## Cu1 O6 Ta2 (space group Pbcn)
r2SCAN results
D_calc: 8.60 g/cm3
energy above the lowest-energy combination of other phases: 45 meV/atom
cohesive energy Ec: 6.62 eV/atom

## Zn2AsN3 (space group Imm2), temperature: 300
Boltzmann equation in PET-MAD, on a structure that the potential relaxed and DFT didn't results
wave-like tunneling fraction of κL at room temperature from the Boltzmann transport equation with a machine learning potential: 0.37 %
fraction of the scattering of heat-carrying phonons arising from four-phonon (4ph) processes at room temperature in a Boltzmann transport calculation with a machine learning interatomic potential (MLIP): 4.4 %
phonon mean-free-path at a normalised accumulated thermal conductivity of 0.5 at room temperature (Peierls–Boltzmann equation, ML interatomic potential): 230.4 nm
lattice thermal conductivity along the a axis at room temperature from the Boltzmann transport equation with a machine learning interatomic potential: 48.55 W/m·K
bb component of the lattice thermal conductivity tensor at room temperature (BTE with MLIP force constants): 44.83 W/m·K
c-axis κ_lat at room temperature from Boltzmann transport with a machine-learned force field: 44.10 W/m·K